formula  symmetry  method  result
monoclinic BaTl4Sb2  C2/m  DFT-LDA  electronic density of states near the Fermi level (within about 0.2 eV) 0.412 states/eV per atom
trigonal VHf3S4Te4  P3m1  DFT-LDA  calculated VBM–CBM gap 0.0 eV